Simulation summary

orthorhombic Al4PtCoRu2 (No. 65), neutral antisite platinum on the ruthenium sublattice (Pt_Ru), 32-atom cell, from the pure elements; HSE (remark: doubtful: it includes the strain energy of another functional's geometry); E_f: -1.1 eV
HfVSn2O8 (Immm); vdW-DF2 (remark: doubtful); harmonic mean of the directional hole effective masses: 3.937 m_e
cubic Al4HfSc (No. 216); HSE; DOS within ~0.4 eV of EF: 0.297 states/eV per atom
orthorhombic CeYbSe3 (No. 63), (100) face, 4.0 Å film; r²SCAN (remark: 4f levels left out); CBM depth below vacuum: 5.3 eV